DFT results

We ran r²SCAN on r²SCAN+rVV10 geometries on a surface Hf atom (bonded to 6 O, and to C of the adsorbate; 1.6 Å below the adsorbate-free surface's top heavy atom) beside intact adsorbed (2,4-dimethylpentadienyl)(ethylcyclopentadienyl)ruthenium on hydroxylated m-HfO2(-111) with terminal and bridging OH coverages of 2.3 and 2.3 nm⁻² (coverage = 0.76/nm2) and found that its Bader charge of Hf (ground state) is 2.64 e and its Bader charge of Hf (with the core hole, counting its charge) is 2.73 e.